{"formula": "perovskite-type CaTiO3 in which lanthanum replaces 2 of the calcium atoms and gallium replaces 2 of the titanium atoms in 8 formula units", "case": "quasi-random site occupation (one cell), zero-stress geometry", "xc": "LDA", "remark": "not checked against measurements; the perovskite cell's tilts and polarity may come from its cation order", "energy with respect to 0.75 CaTiO3 + 0.25 LaGaO3 in their perovskite phases [meV per formula unit]": 26.3}